Calculated properties

phosphosilicate glass with one P to eight Si (modelled as Si32P4O74), reaction P=O + HCl → P(Cl)-OH of one molecule with one P=O bond, at the bond with the lowest transition state found
functional: r2SCAN on r2SCAN+rVV10 geometries
remark: barely checked against measurements; the glass is a bond-switching model; probably about 0.2 eV too low, to judge by coupled cluster on molecules
activation energy relative to the molecule's lowest-energy state next to the bond: 1.13 eV

Rh(110)/HfO₂(100)/Rh(110) heterostructure in short circuit with HfO₂ in the P42/nmc phase, 8 cation planes, film clamped to the polar phase's lattice, pseudocubic indices, fourfold axis in-plane along the polar phase's long axis, fcc Rh strained to the film, abrupt single-domain model
functional: r2SCAN+rVV10
remark: the same calculation in HSE06 missed its lab check
(φn,top + φn,bottom)/2: 2.25 eV
hole Schottky barrier φp (top and bottom interface average): 2.96 eV

loss of one H atom from adsorbed HCOOH to the Ru(0001) surface, leaving COOH* and H*, at a chlorine precoverage of 5.9 atoms per nm², surface cell area 1.02 nm²
functional: RPBE//rev-vdW-DF2
remark: any barrier to entering the layer is left out
transition-state energy referenced to the vapor-phase reactant: 0.80 eV

a-InGaZnO (In:Ga:Zn = 1:4:1), Ga atom (with a share of the trapped electrons; neighbours O at 1.88, 1.95 and 1.95 Å; nearest metal In at 3.01 Å; 1.35 Å from the defect) at an O vacancy (charge 0; the missing O was bonded to 1 In and 2 Ga; nearest metals Ga at 1.3 Å, In at 1.9 Å, Ga at 2.0 Å, Zn at 3.3 Å and Ga at 3.4 Å)
functional: r2SCAN meta-GGA
remark: such values missed their lab check; a learned potential made the glass; the sign means little, as η is near 1
C_Q(⁷¹Ga): -17.1 MHz
η (EFG): 1

clean GaP (110), neutral O atom on P's site, 1.25 nm² surface cell
functional: RPBE//r2SCAN+rVV10
remark: r2SCAN+rVV10 missed its lab check; includes a rearrangement of the surface
E_seg(6→3), negative = favourable: -0.07 eV
ΔE(6→4), negative when favorable: -0.13 eV

the reaction Ir(C2H4)2(acac)* → Ir(C2H4)(acac)* + C2H4* on Ir(111) precovered with 5.0 C2H5 per nm², 1.61 nm² cell, acac: acetylacetonate
functional: optB88-vdW//rev-vdW-DF2
remark: the same calculation in rev-vdW-DF2 missed its lab check on clean surfaces' barriers; DFT didn't follow the whole path
barrier height from the adsorbed reactant to the transition state: 2.05 eV

a-InGaZnO (In:Ga:Zn = 2:1:3), O atom (bonded to 1 In, 1 Ga and 2 Zn; 3.59 Å from the defect) at interstitial H (charge -1; as H on metal; nearest metals In at 1.8 Å, Ga at 1.9 Å, Zn at 2.5 Å, Zn at 3.2 Å and In at 3.3 Å)
functional: r2SCAN meta-GGA
remark: such values missed their lab check; a learned potential made the glass; usually not the lowest form at this charge; includes a lasting rearrangement of the glass
¹⁷O QCC (C_Q): 3.40 MHz
η (EFG): 0.67

clean m-ZrO₂(001), etch step CF3I(g) → CF3 (on 1 O and 1 Zr) + I (on 2 Zr), with the surface's O-Zr formed (CF3I breaking its C-I bond), 1.07 nm² surface cell
functional: transition-state theory on rev-vdW-DF2//r2SCAN+rVV10
remark: not checked against measurements; the surface is metastable, as it has a lower form
log10 r (r in s⁻¹ per free site) from the gas phase at 1 Torr, 25 °C: -17.2
log10 r (r in s⁻¹ per free site) from the gas phase at 1 Torr, 250 °C: -9.4
log10 r (r in s⁻¹ per free site) from the gas phase at 1 Torr, 600 °C: -5.1
log10 of the rate coefficient in s⁻¹ for crossing the activation barrier from the adsorbed state, 25 °C: -14.1
log10 of the rate coefficient in s⁻¹ for crossing the activation barrier from the adsorbed state, 250 °C: -2.7
log10 of the rate coefficient in s⁻¹ for crossing the activation barrier from the adsorbed state, 600 °C: 3.4